DFT results

Q: What does LDA on rescaled PBEsol geometries give for Co (3 0 1) (Fm$\bar{3}$m) (unreconstructed, vicinal to (100)) (remark: not checked against measurements)?
A: The E$_{vac}$ − E$_{F}$ is 4.78 eV.
Experimentally, Co (fcc, Fm-3m) has a work function of 5 eV.

Q: What does r2SCAN+rVV10 on rescaled PBEsol geometries give for Ni (3 3 1) (Fm$\bar{3}$m) (unreconstructed, vicinal to (111)) (remark: not checked against measurements)?
A: The E$_{vac}$ − E$_{F}$ is 4.51 eV.
Experimentally, Ni (Fm-3m) has a work function of 5.04 eV.

Q: What does r²SCAN give for AsIn (1 1 1) (F$\bar{4}$3m) (21.2 Å slab, relaxed in the 1×1 cell, cut between atomic planes 2.65 Å apart, with In outermost on one side and As on the other) (remark: may depend on the slab's thickness)?
A: The E$_{vac}$ − E$_{F}$ (on the side cut with In outermost) is 3.95 eV and the E$_{vac}$ − E$_{F}$ (on the side cut with As outermost) is 5.30 eV.

Q: What does r²SCAN give for (111) cleavage through a layer of substitutional Bi on Cu sites in Cu (Fm$\bar{3}$m) (6.03 Bi per nm² or 1 per 3 primitive cells of the plane, neutral cell, cut between atomic planes 2.06 Å apart, with Bi on the relaxed surface after cleaving)?
A: The E$_{vac}$ − E$_{F}$ (of the face with Bi) is 3.98 eV.